Simulation summary

Calculations on arsenic substituting for selenium in cubic ZnSe in Pm-3n with the study of a defect (r²SCAN+rVV10, against HSE06's band edges) yield a ΔE$_f$ of the defect at midgap under optimal growth conditions for its formation of 0.77 eV.
With the study of a defect (r²SCAN, against HSE06's band edges), we obtain for arsenic substituting for selenium in monoclinic Ag$_2$MgSiSe$_3$S in Cm a ΔE$_f$ of the defect at midgap under optimal growth conditions for its formation of 0.96 eV.
Calculations on nitrogen substituting for oxygen in monoclinic HfZrO$_2$S$_2$ in P2$_1$ with the study of a defect (r²SCAN, against HSE06's band edges) yield a ΔE$_f$ of the defect at midgap under optimal growth conditions for its formation of 0.75 eV.
With the study of a defect (r²SCAN+rVV10, against HSE06's band edges), we obtain for Na on Cd's site in CdAl2SiP4 in Pmn21 a ΔE$_f$ of the defect at midgap under optimal growth conditions for its formation of 0.98 eV.
With the study of a defect (r²SCAN+rVV10, against HSE06's band edges), we obtain for interstitial hydrogen in monoclinic Te$_2$S in C2 a ΔE$_f$ of the defect at midgap under optimal growth conditions for its formation of 1.25 eV.
With the study of a defect (r²SCAN, against HSE06's band edges), we obtain for interstitial hydrogen in triclinic Ga$_{27}$As$_{26}$N in P1 a ΔE$_f$ of the defect at midgap under optimal growth conditions for its formation of 0.85 eV.
Calculations on nitrogen substituting for oxygen in monoclinic HfB$_2$O$_5$ in P2$_1$/c with the study of a defect (r²SCAN, against HSE06's band edges) yield a ΔE$_f$ of the defect at midgap under optimal growth conditions for its formation of 2.18 eV.
With the study of a defect (r²SCAN+rVV10, against HSE06's band edges), we obtain for interstitial hydrogen in monoclinic Cu$_2$HgSiTe$_3$Se in Cm a ΔE$_f$ of the defect at midgap under optimal growth conditions for its formation of 1.64 eV.
With the study of a defect (r²SCAN, against HSE06's band edges, with one trapped carrier's self-interaction removed), we obtain for interstitial hydrogen in trigonal RbNaCu$_2$Te$_2$ in P-3m1 a ΔE$_f$ of the defect at midgap under optimal growth conditions for its formation of 1.23 eV.
Calculations on the nitrogen vacancy in rhombohedral Mg$_3$AsN in R-3c with the study of a defect (r²SCAN, against HSE06's band edges) yield a ΔE$_f$ of the defect at midgap under optimal growth conditions for its formation of 0.66 eV.
Calculations on tellurium substituting for iodine in rhombohedral KCa$_4$P$_2$I$_3$ in R-3m with the study of a defect (r²SCAN, against HSE06's band edges, with one trapped carrier's self-interaction removed) yield a ΔE$_f$ of the defect at midgap under optimal growth conditions for its formation of 0.14 eV.
With the study of a defect (r²SCAN+rVV10, against HSE06's band edges), we obtain for interstitial hydrogen in cubic MgBe$_{31}$C$_{16}$ in I-43m a ΔE$_f$ of the defect at midgap under optimal growth conditions for its formation of 2.84 eV.
Calculations on interstitial hydrogen in orthorhombic SrSc$_2$O$_4$ in Cmcm with the study of a defect (r²SCAN, against HSE06's band edges) yield a ΔE$_f$ of the defect at midgap under optimal growth conditions for its formation of -0.04 eV.
Calculations on N on O's site in Ca3SbBO3 in P63/mmc with the study of a defect (r²SCAN, against HSE06's band edges, with one trapped carrier's self-interaction removed) yield a ΔE$_f$ of the defect at midgap under optimal growth conditions for its formation of 0.78 eV.
With the study of a defect (r²SCAN+rVV10, against HSE06's band edges, with one trapped carrier's self-interaction removed), we obtain for lead substituting for bismuth in tetragonal La$_3$Bi$_5$O$_8$I$_8$ in P4mm a ΔE$_f$ of the defect at midgap under optimal growth conditions for its formation of 0.66 eV.
Calculations on interstitial hydrogen in tetragonal GaAl$_6$Sb$_7$ in I-4m2 with the study of a defect (r²SCAN+rVV10, against HSE06's band edges) yield a ΔE$_f$ of the defect at midgap under optimal growth conditions for its formation of 1.70 eV.